According to rev-vdW-DF2, solid Zr(C13H14)Br2 (C13H14 has SMILES CC(C)(c1ccc[cH-]1)c1ccc[cH-]1) (molecular crystal in the P21/m structure, primitive cell of 2 formula units) has an average length of the Zr–Br bonds of 2.599 angstrom, an average length of the Zr–C bonds of 2.506 angstrom, a shortest intermolecular C···H distance of 2.59 angstrom, a shortest intermolecular Br···H distance of 2.78 angstrom and a minimum intermolecular H–H distance of 2.40 angstrom.